First-principles data

We ran PBEsol on one antimony atom adsorbed on the bare (0001) face of β-phase Si3N4 (remark: not checked against measurements; the surface is metastable, as it has a lower form) and found that its adsorption energy from the free atom (negative if bound) is -3.309 eV.